DFT results

compound, space group, case, theory, remark, result
RhSi, Pnma, "Ar migration by the interstitial mechanism, at rest Ar takes a site of Si and pushes that atom out", PBEsol on rescaled r2SCAN geometries, "not checked against measurements; the small cell strains the interstitial, raising its energy; the small cell strains the saddle, raising its energy; a lower path may have been missed", activation barrier for 3D migration neglecting zero-point vibrational energy 1.85 eV; migration energy E_m for three-dimensional diffusion including r2SCAN ZPE 1.83 eV
AlTiN₂, I4₁/amd, "interstitial S diffusion, in its equilibrium configuration S kicks out a host N atom and occupies its site", PBEsol on rescaled r2SCAN geometries, "not checked against measurements; the small cell strains the interstitial, raising its energy; the small cell strains the saddle, raising its energy; a lower path may have been missed", activation barrier for 3D migration neglecting zero-point vibrational energy 3.50 eV; migration energy E_m for three-dimensional diffusion including r2SCAN ZPE 3.49 eV
nickel monosilicide, Pnma, "interstitial P diffusion, in its equilibrium configuration P kicks out a host Si atom and occupies its site", PBEsol on rescaled r2SCAN geometries, "not checked against measurements; the lowest interstitial has a host atom off its site, which may take a high barrier to reach; in the undisturbed crystal it would dissolve less, bind to vacancies much more strongly and perhaps move faster; reaching this path from the most stable site may cost more", activation barrier for 3D migration neglecting zero-point vibrational energy 1.78 eV; migration energy E_m for three-dimensional diffusion including r2SCAN ZPE 1.76 eV
pentatitanium trisilicide, P6₃/mcm, interstitial S diffusion, DFT (r2SCAN), not checked against measurements; a lower path may have been missed, activation barrier for 3D migration neglecting zero-point vibrational energy 6.28 eV; zero-point-corrected energy barrier to three-dimensional migration 6.26 eV
Ni2Al3, P-3m1, "P migration by the interstitial mechanism, at rest P takes a site of Al and pushes that atom out", r2SCAN+rVV10 on rescaled r2SCAN geometries, not checked against measurements, activation barrier for 3D migration neglecting zero-point vibrational energy 2.86 eV; migration energy E_m for three-dimensional diffusion including r2SCAN ZPE 2.85 eV
TiSi2, Cmcm, "Br migration by the interstitial mechanism, at rest Br takes a site of Si and pushes that atom out", DFT (r2SCAN), "not checked against measurements; the lowest interstitial has a host atom off its site, which may take a high barrier to reach; the small cell strains the saddle, raising its energy; the barrier for three-dimensional diffusion is at rougher settings; one hop wasn't confirmed by a DFT saddle, so a barrier may be higher; a lower path may have been missed; reaching this path from the most stable site may cost more", activation barrier for 3D migration neglecting zero-point vibrational energy 2.13 eV; zero-point-corrected energy barrier to three-dimensional migration 2.13 eV
ditantalum carbide, P-3m1, interstitial B diffusion, PBEsol on rescaled r2SCAN geometries, not checked against measurements; a lower path may have been missed, activation barrier for 3D migration neglecting zero-point vibrational energy 3.98 eV; migration energy E_m for three-dimensional diffusion including r2SCAN ZPE 3.97 eV
TiAl3, I4/mmm, "Br migration by the interstitial mechanism, at rest Br takes a site of Al and pushes that atom out", DFT (r2SCAN), not checked against measurements, activation barrier for 3D migration neglecting zero-point vibrational energy 1.38 eV; zero-point-corrected energy barrier to three-dimensional migration 1.38 eV
Ni3Si, Pm-3m, He migration by the interstitial mechanism, RPBE on rescaled r2SCAN geometries, not checked against measurements, activation barrier for 3D migration neglecting zero-point vibrational energy 0.27 eV; migration energy E_m for three-dimensional diffusion including r2SCAN ZPE 0.25 eV
molybdenum hemicarbide, Pbcn, "interstitial S diffusion, in its equilibrium configuration S kicks out a host C atom and occupies its site", r2SCAN+rVV10 on rescaled r2SCAN geometries, "not checked against measurements; the lowest interstitial has a host atom off its site, which may take a high barrier to reach; in the undisturbed crystal it would dissolve less, bind to vacancies more strongly and perhaps move faster; reaching this path from the most stable site may cost more", activation barrier for 3D migration neglecting zero-point vibrational energy 2.56 eV; migration energy E_m for three-dimensional diffusion including r2SCAN ZPE 2.56 eV
cobalt disilicide, Fm-3m, interstitial O diffusion, r2SCAN+rVV10 on rescaled r2SCAN geometries, "not checked against measurements; one hop wasn't confirmed by a DFT saddle, so a barrier may be higher", activation barrier for 3D migration neglecting zero-point vibrational energy 1.18 eV; migration energy E_m for three-dimensional diffusion including r2SCAN ZPE 1.18 eV
TiRu, Pm-3m, interstitial N diffusion, RPBE on rescaled r2SCAN geometries, not checked against measurements, activation barrier for 3D migration neglecting zero-point vibrational energy 1.82 eV; migration energy E_m for three-dimensional diffusion including r2SCAN ZPE 1.79 eV
molybdenum monophosphide, P-6m2, "interstitial Cl diffusion, along the migration path, Cl displaces a host P atom and occupies its site", r2SCAN+rVV10 on rescaled r2SCAN geometries, "not checked against measurements; the small cell strains the saddle, raising its energy; reaching this path from the most stable site may cost more", activation barrier for 3D migration neglecting zero-point vibrational energy 2.77 eV; migration energy E_m for three-dimensional diffusion including r2SCAN ZPE 2.74 eV
dinickel silicide, Pnma, interstitial B diffusion, r2SCAN+rVV10 on rescaled r2SCAN geometries, not checked against measurements; reaching this path from the most stable site may cost more, activation barrier for 3D migration neglecting zero-point vibrational energy 1.03 eV; migration energy E_m for three-dimensional diffusion including r2SCAN ZPE 1.00 eV
titanium monocarbide, Fm-3m, "interstitial Cl diffusion, in its equilibrium configuration Cl kicks out a host C atom and occupies its site", PBEsol on rescaled r2SCAN geometries, "not checked against measurements; the lowest interstitial has a host atom off its site, which may take a high barrier to reach; the small cell strains the saddle, raising its energy; a lower path may have been missed", activation barrier for 3D migration neglecting zero-point vibrational energy 5.61 eV; migration energy E_m for three-dimensional diffusion including r2SCAN ZPE 5.59 eV
zirconium, P6₃/mmc, interstitial C diffusion, RPBE on rescaled r2SCAN geometries, the same calculation in r2SCAN missed its lab check on diffusivities, activation barrier for 3D migration neglecting zero-point vibrational energy 2.28 eV; migration energy E_m for three-dimensional diffusion including r2SCAN ZPE 2.24 eV
NiSi2, Fm-3m, O migration by the interstitial mechanism, DFT (r2SCAN), not checked against measurements, activation barrier for 3D migration neglecting zero-point vibrational energy 0.96 eV; zero-point-corrected energy barrier to three-dimensional migration 0.92 eV
tantalum monocarbide, Fm-3m, "interstitial Br diffusion, in its equilibrium configuration Br kicks out a host C atom and occupies its site", r2SCAN+rVV10 on rescaled r2SCAN geometries, "not checked against measurements; the small cell strains the interstitial, raising its energy; the small cell strains the saddle, raising its energy; a lower path may have been missed", activation barrier for 3D migration neglecting zero-point vibrational energy 4.62 eV; migration energy E_m for three-dimensional diffusion including r2SCAN ZPE 4.61 eV
Ta5N6, P63/mcm, F migration by the interstitial mechanism, PBEsol on rescaled r2SCAN geometries, "not checked against measurements; the real crystal is probably full of vacancies, unlike this ideal one", activation barrier for 3D migration neglecting zero-point vibrational energy 3.84 eV; migration energy E_m for three-dimensional diffusion including r2SCAN ZPE 3.84 eV
AlTi₂C, P6₃/mmc, interstitial P diffusion, DFT (r2SCAN), not checked against measurements, activation barrier for 3D migration neglecting zero-point vibrational energy 5.66 eV; zero-point-corrected energy barrier to three-dimensional migration 5.65 eV
AlOs, Pm-3m, interstitial He diffusion, RPBE on rescaled r2SCAN geometries, not checked against measurements, activation barrier for 3D migration neglecting zero-point vibrational energy 0.65 eV; migration energy E_m for three-dimensional diffusion including r2SCAN ZPE 0.65 eV
nickel, Fm-3m, "interstitial P diffusion, ferromagnetically ordered", r2SCAN on rescaled RPBE geometries, not checked against measurements; this functional tends to overestimate metals' moments, activation barrier for 3D migration neglecting zero-point vibrational energy 1.11 eV; 3D diffusion barrier with RPBE zero-point correction 1.09 eV